{"compound": "hexagonal Mg3RhIn3", "space_group": "P6_3/mmc", "method": "optPBE-vdW", "density of states within about 0.4 eV of the Fermi level [states/eV per atom]": 0.400}
{"compound": "ordered HfVS2Te1.5Se0.5", "system": "2D sheet", "method": "DFT (r2SCAN)", "density of states within about 0.4 eV of the Fermi level [states/eV per atom]": 0.401, "spin polarisation near the Fermi level [%]": 72.90, "largest spin moment on one atom [μB]": 1.536, "energy of mixing from HfVS2Te2 and HfVS2Se2 as such sheets [meV/atom]": -4.796}
{"compound": "(010) orthorhombic HfZr4CN4 surface", "space_group": "Imm2", "system": "4.6 Å thick", "method": "DFT (r2SCAN)", "remark": "doubtful", "density of states within about 0.2 eV of the Fermi level [states/eV per atom]": 0.421}
{"compound": "Ir2Ga", "space_group": "P2/m", "system": "Pd substituting for Ir (next to 6 Ga and 7 Ir), 1 in 16", "method": "MACE-MPA-0 (machine-learned potential)", "substitution energy [eV]": -0.4}
{"compound": "MgTiCuIn", "space_group": "P4mm", "system": "(110) surface, 4.3 Å film", "method": "BEEF-vdW", "work function [eV]": 4.0}
{"compound": "monoclinic Bi2AsS2", "space_group": "C2/m", "method": "DFT (LDA)", "calculated band gap [eV]": 0.2}
{"compound": "RbCl2", "space_group": "I4/mmm", "system": "(100) surface, 9.0 Å film", "method": "HISS", "remark": "doubtful: it includes the strain energy of another functional's geometry", "surface energy [J/m2]": 0.2}
{"compound": "cubic HfZrMoRh", "space_group": "F-43m", "method": "DFT (PBEsol)", "density of states within about 0.4 eV of the Fermi level [states/eV per atom]": 0.816}
{"compound": "monoclinic ordered Cs0.5Rb0.5BiS2", "space_group": "C2", "method": "DFT (r2SCAN)", "volume [Å³/atom]": 36}
{"compound": "orthorhombic Fe5Co5PtNi", "space_group": "Imm2", "method": "DFT (r2SCAN)", "density of states within about 0.4 eV of the Fermi level [states/eV per atom]": 0.474, "spin polarisation near the Fermi level [%]": -47.32, "largest spin moment on one atom [μB]": 3.236}
{"compound": "monoclinic NaLiZnSe2", "space_group": "C2/m", "method": "PET-MAD-S 1.6 (machine-learned potential)", "volume [Å³/atom]": 22}
{"compound": "orthorhombic HgNO3I", "space_group": "Pnma", "system": "2D sheet, 2-layer stack", "method": "rVV10", "remark": "doubtful", "hole mass (harmonic mean over directions) [m_e]": 3.248}
{"compound": "monoclinic Ge2N2O", "space_group": "Cm", "method": "hybrid DFT (HSE06)", "calculated widest gap near the Fermi level [eV]": 4.449, "calculated gap between filled and empty levels [eV]": 4.449}
{"compound": "(010) monoclinic Sc3SbSe2 surface", "space_group": "C2/c", "system": "17.6 Å thick", "method": "r²SCAN+SOC", "density of states within about 0.2 eV of the Fermi level [states/eV per atom]": 0.574}
{"compound": "Hf2TaIr", "space_group": "P4/mmm", "system": "(110) surface, 9.2 Å film", "method": "DFT (r2SCAN)", "density of states within about 0.2 eV of the Fermi level [states/eV per atom]": 0.784}
{"compound": "In2Al3PAs4", "space_group": "I-4m2", "system": "neutral In-on-Al antisite (next to 4 As), 30-atom cell, from the pure elements", "method": "r²SCAN+D3(BJ)-ATM", "remark": "doubtful: it includes the strain energy of another functional's geometry", "defect formation energy [eV]": 0.5}
{"compound": "hexagonal LaAlGe", "space_group": "P6_3/mmc", "method": "r²SCAN+SOC", "remark": "doubtful", "density of states within about 0.4 eV of the Fermi level [states/eV per atom]": 0.337}
{"compound": "(110) tetragonal Pt3Ni2Au surface", "space_group": "P4/mmm", "system": "3.9 Å thick", "method": "DFT (PBEsol)", "net moment [μB/atom]": 0.5}
{"compound": "tetragonal Sc5MnCu4", "space_group": "P4/mmm", "method": "DFT (r2SCAN)", "density of states within about 0.2 eV of the Fermi level [states/eV per atom]": 0.813, "spin polarisation near the Fermi level [%]": -17.51, "largest spin moment on one atom [μB]": 3.754}
{"compound": "rhombohedral Bi2Se2Te", "space_group": "R3m", "system": "2D sheet, 3-layer stack", "method": "HSE06+D3", "cleavage energy [J/m2]": 0.3}
{"compound": "Sr2Pd2Au2As2BiSb", "space_group": "Imma", "method": "r²SCAN+SOC", "remark": "doubtful: it includes the strain energy of another functional's geometry", "energy of mixing from SrPdAuAsSb and SrPdAuAsBi in the P4/nmm structure [meV/atom]": -5.559}
{"compound": "(110) monoclinic LaZnAl surface", "space_group": "C2/m", "system": "7.9 Å thick", "method": "DFT (r2SCAN)", "work function [eV]": 3.2}
{"compound": "triclinic Au5BiS4", "space_group": "P-1", "method": "DFT (PBEsol)", "elastic Debye temperature [K]": 134.4}
{"compound": "hexagonal Fe3In", "space_group": "P6_3/mmc", "system": "neutral iron on the indium site, 24-atom cell, In-rich growth conditions", "method": "DFT (PBEsol)", "defect formation energy [eV]": 1.1}